Simulation summary

crystal	symmetry	system	method	remark	Hf 4f XPS binding energy shift from the pristine host (initial-state approximation, one atom 2.8 Å away from the defect center) [eV]	Hf 4f XPS binding energy shift from the pristine host (initial-state approximation, one atom 3.1 Å away from the defect center) [eV]
monoclinic HfO2	P21/c	F on O's site next to Sc on Hf's site, charge 0, on the O site with 3 Hf at 2.04 to 2.14 Å	r2SCAN meta-GGA	such values missed their lab check, which had only other elements; the frozen core may make Hf's shifts 10 to 20% too large	0.20	0.26